DFT results

Task: estimate the ωB97M-V without VV10//ωB97X-D3(BJ) result for gaseous ZrF4(PMe3) (name: tetrafluoro(trimethylphosphine)zirconium).
Answer: dipole moment 6.19 D

Task: estimate the LAK + Boltzmann transport with a constant mean free path result for the Ta-Be compound Ta3Be2 (P4/mbm, #127) (r2SCAN-optimized geometry) (remark: not checked against measurements).
Answer: transverse orbital magnetoresistance Δρ/ρ (averaged over three axes, with field times mean free path at 100 T nm) 0.79 %, transverse orbital magnetoresistance Δρ/ρ (averaged over three axes, with field times mean free path at 1000 T nm) 26 %, longitudinal orbital magnetoresistance Δρ/ρ (averaged over three axes, with field times mean free path at 100 T nm) 0.28 % and longitudinal orbital magnetoresistance Δρ/ρ (averaged over three axes, with field times mean free path at 1000 T nm) 7.3 %

Q: What does DFT (r2SCAN) give for an In atom (neighbours O at 2.09, 2.11, 2.15, 2.17 and 2.34 Å; nearest metal Ga at 3.04 Å; 4.82 Å from the defect) at an O vacancy (charge +1; the missing O was bonded to 1 In, 1 Ga and 1 Zn; nearest metals Ga at 2.0 Å, Zn at 2.0 Å, In at 2.9 Å, Ga at 3.1 Å and Ga at 3.2 Å) in non-crystalline In–Ga–Zn oxide with [In]:[Ga]:[Zn] = 1:2:1 (remark: not checked against measurements; a learned potential made the glass; this method's Ga and In couplings were 30 to 70% too small in two measured radicals; the isotropic part lacks core polarization; this form is never the stable one in HSE06)?
A: The isotropic ¹¹⁵In hyperfine coupling is 107 MHz, the principal ¹¹⁵In hyperfine value (smallest in size) is 106 MHz, the principal ¹¹⁵In hyperfine value (middle in size) is 106 MHz and the principal ¹¹⁵In hyperfine value (largest in size) is 109 MHz.

Task: estimate the LC-ωPBE-D3(BJ)/SMD//B3LYP-D4 result for the wet-etch step in which aqueous F⁻ breaks the Si-O bond of the SiO2 cluster model Si(OH)F2-OSiH3 (1 M etchant, 3 more waters treated explicitly, associative channel) (remark: this method missed its lab check; the change with temperature is unreliable).
Answer: log10 of the Eyring rate per bond in s⁻¹ (80 °C, 1 mol/L of etchant) 2.2

Q: What does DFT (r2SCAN) give for Mg-doped antipolar orthorhombic Pbca HfO2 with 3.12% Mg on the cation sites and 1.56% charge-compensating O vacancies on the O sites (polar-phase (001) in-plane lattice, ε_∥ = +1%, this phase in its lowest-energy epitaxial orientation, single quasirandom Hf31MgO63 supercell) (remark: not checked against measurements)?
A: The shortest edge of the pseudocubic cell is 4.975 Å, the middle edge of the pseudocubic cell is 5.078 Å and the longest edge of the pseudocubic cell is 5.291 Å.

Task: estimate the r2SCAN+rVV10 result for an unsupported 5-cation-layer HfO2 (111) slab cleaved from the centrosymmetric orthorhombic Pbcn phase (indexed with a = 4.9 Å, b = 5.7 Å, c = 5.2 Å, 2 × (O → NH) per 48 Å² on each surface) (remark: not checked against measurements; it may have no barrier to the lower form; sensitive to the arrangement of H; only metastable).
Answer: mean bond length of N bound to 3 cations (at the face with the higher vacuum level) 2.08 Å, mean Bader charge of N bound to 3 cations (at the face with the higher vacuum level) -1.71 e, mean bond length of NH2 bound to 2 cations (at the face with the higher vacuum level) 2.25 Å, mean Bader charge of NH2 bound to 2 cations (at the face with the higher vacuum level) -0.62 e, mean bond length of O bound to 2 cations (at the face with the higher vacuum level) 1.99 Å and mean Bader charge of O bound to 2 cations (at the face with the higher vacuum level) -1.28 e

Task: estimate the DFT (r2SCAN) result for Y3Ni6Ga2 (Im-3m).
Answer: lattice constant a 8.851 Å

Task: estimate the RPBE on rescaled rev-vdW-DF2 geometries result for Al/Sc-terminated Al3Sc(111) with one Sc atom 4.9 Å below the surface replaced by Ni (remark: the same calculation in rev-vdW-DF2 missed its lab check on pure metals).
Answer: substitution energy (Ni taken from ferromagnetic solid Ni, Sc returned to solid Sc) 1.74 eV